DFT-r2SCAN gives a neutral indium vacancy (site 2 of 2) in MgIn$_2$GeO$_6$ (space group R3, No. 146) (40-atom supercell, elemental reference states) a formation enthalpy of 9.29 eV.

DFT-HSE06 predicts that Ti$_2$Mn$_3$Si (space group P6$_3$/mmc, No. 194) has an electronic density of states near the Fermi level (within about 0.4 eV) of 0.622 states/eV per atom.

DFT-HSE06 predicts that an antimony substitutional on phosphorus (site 2 of 3) in In$_6$P$_5$As (space group P$\bar{4}$m2, No. 115) (1 out of 10) (remark: doubtful: it includes the strain energy of another functional's geometry) has a substitutional energy of 0.52 eV.

DFT-PBEsol predicts that a neutral sulfur vacancy (site 4 of 6) in a sheet of TiSnS$_3$Se (periodic cell with 36 atoms) (remark: doubtful) has a work function of 5.44 eV.

DFT-r2SCAN gives a zinc substitutional on aluminum (site 2 of 4) in Hf$_3$NbAl$_8$ (space group Cm, No. 8) (1 out of 24) an electronic density of states near the Fermi level (within about 0.4 eV) of 0.349 states/eV per atom.

DFT-PBEsol gives LaCuGa(10$\bar{1}$0) (space group P$\bar{6}$2m, No. 189) (18.2 Å slab) an electronic density of states near the Fermi level (within about 0.2 eV) of 0.678 states/eV per atom.

r²SCAN+rVV10 gives the (100) surface of HfFe4Ge2 (space group P42/mnm) (3.5 Å film) (remark: doubtful: it includes the strain energy of another functional's geometry) a surface energy of 2.10 J/m^2.

DFT-r2SCAN predicts that Sr$_2$AgAuO$_4$ (space group C2/m, No. 12) has a computed maximum gap around the Fermi energy of 1.797 eV and a computed energy gap between occupied and unoccupied states of 1.797 eV.

DFT-r2SCAN gives Li$_2$BaCd$_2$Si$_2$ (space group C2/m, No. 12) an electronic density of states near the Fermi level (within about 0.4 eV) of 0.218 states/eV per atom.

DFT-PBEsol predicts that the (10-11) surface of AlB2-type ZrB2 (space group P6/mmm) (12.9 Å film) has a work function of 4.17 eV. In experiments on ZrB2 (P6/mmm), the work function is 3.67 eV (extrapolated to 0 K; increases linearly with temperature, thermionic emission).

DFT-r2SCAN gives TiTa$_5$Al$_2$C$_4$ (space group P$\bar{3}$m1, No. 164) a formation enthalpy of -0.75 eV atom⁻¹.

DFT-r2SCAN gives a neutral iron vacancy in Fe$_4$CoPd$_2$Ni (space group P4/mmm, No. 123) (periodic cell with 32 atoms) an electronic density of states near the Fermi level (within about 0.4 eV) of 0.673 states/eV per atom, a spin polarization near the Fermi level of -62.93 %, a total magnetic moment per cell of 58.16 μ_B and a max. atomic spin moment m$_s$ of 3.221 μ_B.